Computed values

RPBE//rev-vdW-DF2 predicts that the reaction CH2F2* → CHF2* + H* on Rh(111) (remark: the reactant is unbound in this method, so this means little) has an activation energy from the adsorbed reactant of 0.91 eV. RPBE//rev-vdW-DF2 predicts that the reaction SiH2OCH3* → SiHOCH3* + H* on Si-terminated ZrSi2(021) (axes c < a < b) has an activation energy from the adsorbed reactant of 0.62 eV.